r2SCAN with HSE06 band edges gives Dy(Mo) in DyMoO4Cl (space group C2/m) (remark: further charges may be stable) a N_unpaired (excluding 4f, q = +3) of 0.00, a N_unpaired (excluding 4f, q = +2) of 1, a N_unpaired (excluding 4f, q = +1) of 0.00, a N_unpaired (excluding 4f, q = -1) of 0.00, a N_unpaired (excluding 4f, q = -2) of 1 and a N_unpaired (excluding 4f, q = -3) of 0.00.
r2SCAN with HSE06 band edges gives Er(Al) in wurtzite AlN a N_unpaired (excluding 4f, q = +1) of 1 and a N_unpaired (excluding 4f, q = 0) of 0.00.
r2SCAN with HSE06 band edges predicts that Gd(Ca) in Ba2Ca(BO3)2 (space group C2/m) has a N_unpaired (excluding 4f, q = +1) of 0.00, a N_unpaired (excluding 4f, q = 0) of 1 and a N_unpaired (excluding 4f, q = -1) of 0.00.
r2SCAN+rVV10 with HSE06 band edges gives Pm(K) in antifluorite K2Te (remark: further charges may be stable) a N_unpaired (excluding 4f, q = +2) of 0.00 and a N_unpaired (excluding 4f, q = +1) of 1.
r2SCAN with HSE06 band edges gives V(Nd) in LiTlNd2Mo4O16 (space group C2/c) (remark: further charges may be stable) a N_unpaired (excluding 4f, q = -2) of 1 and a N_unpaired (excluding 4f, q = -3) of 0.00.
r2SCAN with HSE06 band edges predicts that germanium-site samarium in tetragonal Be<sub>2</sub>GeSiP<sub>4</sub> (space group I-4) has a N_unpaired (excluding 4f, q = 0) of 1 and a N_unpaired (excluding 4f, q = -1) of 0.00.
r2SCAN with HSE06 band edges gives Pm(Na) in NaNdTiO4 (space group P4/nmm) (remark: further charges may be stable; The perfect crystal gains by a distortion that a defect or a carrier set off in another calculation, so it is probably unstable at 0 K, and these numbers are for the undistorted form) a N_unpaired (excluding 4f, q = +2) of 0.00 and a N_unpaired (excluding 4f, q = +1) of 1.
r2SCAN with HSE06 band edges gives Er(Zr) in Hf7ZrO16 (space group P1) a N_unpaired (excluding 4f, q = +1) of 0.00, a N_unpaired (excluding 4f, q = 0) of 1 and a N_unpaired (excluding 4f, q = -1) of 0.00.
r2SCAN with HSE06 band edges gives Dy(Ga) in GaAl7O12 (space group R-3) a N_unpaired (excluding 4f, q = +1) of 1, a N_unpaired (excluding 4f, q = 0) of 0.00 and a N_unpaired (excluding 4f, q = -2) of 0.00.
r2SCAN with HSE06 band edges gives Pm(Ge) in chalcopyrite BeGeP2 a N_unpaired (excluding 4f, q = +1) of 0.00, a N_unpaired (excluding 4f, q = 0) of 1 and a N_unpaired (excluding 4f, q = -1) of 0.00.
r2SCAN with HSE06 band edges gives Ho on Cd's site in Ba3CdTa2O9 (space group P-3m1) (remark: further charges may be stable) a N_unpaired (excluding 4f, q = +1) of 0.00 and a N_unpaired (excluding 4f, q = 0) of 1.
r2SCAN with HSE06 band edges gives Mg(Dy) in double perovskite Ba2DySbO6 a N_unpaired (excluding 4f, q = +2) of 1, a N_unpaired (excluding 4f, q = +1) of 0.00, a N_unpaired (excluding 4f, q = 0) of 1 and a N_unpaired (excluding 4f, q = -1) of 0.00.
r2SCAN with HSE06 band edges gives Zr on Dy's site in Dy3CuGeSe7 (space group P63) (remark: further charges may be stable) a N_unpaired (excluding 4f, q = +1) of 0.00 and a N_unpaired (excluding 4f, q = 0) of 1.
r2SCAN with HSE06 band edges gives Ho on Al's site in Al2GeSe (space group I-42d) a N_unpaired (excluding 4f, q = +2) of 0.00, a N_unpaired (excluding 4f, q = +1) of 1 and a N_unpaired (excluding 4f, q = 0) of 0.00.
r2SCAN with HSE06 band edges gives Dy on Pt's site in ZnPtF6 (space group R-3) (remark: further charges may be stable) a N_unpaired (excluding 4f, q = 0) of 1 and a N_unpaired (excluding 4f, q = -1) of 0.00.
r2SCAN with HSE06 band edges gives Tb(Y) in Y3CuGeSe7 (space group P63) a N_unpaired (excluding 4f, q = +1) of 1 and a N_unpaired (excluding 4f, q = 0) of 0.00.